DFT results

CuPt-ordered InGaSb2 (R3m) by r2SCAN+rVV10 → electric field gradient V_zz at In 0.61 ×10²¹ V/m², quadrupole asymmetry parameter for indium 0.00, magnitude of C_Q(In) 11.4 MHz, maximum indium nuclear quadrupole resonance (NQR) frequency 1.90 MHz, electric field gradient V_zz at Ga -0.95 ×10²¹ V/m², quadrupole asymmetry parameter for gallium 0.00
tetragonal Ni2GaSi (P4/mmm, no. 123) by r2SCAN → formation energy -0.4 eV per atom
tetragonal Cs2RbMn2F7 (I4/mmm, no. 139) by r2SCAN+U → G-modulus 20.0 GPa, elastic modulus 52.3 GPa, Poisson's ratio ν 0.31, mass density 4.61 g/cm3, B 45.2 GPa, universal anisotropy index (5G_V/G_R + K_V/K_R − 6) 0.70
paramontroseite vanadium dioxide by r2SCAN → average spin moment per V atom including induced moments 1 Bohr magnetons
orthorhombic Ag3VS4 (Pmn21, no. 31) by r2SCAN → electron effective mass 2.30 m₀
trigonal SrRhV2O8 (P-3m1, no. 164) by HSE06 → calculated bandgap energy 0.6 eV
rhombohedral Pd3PtAg3 (R-3, no. 148) by r2SCAN → formation energy 0.0 eV per atom
trigonal K3Nb3O6(BO3)2 (P31m, no. 157) by r2SCAN → electron effective mass 0.78 m₀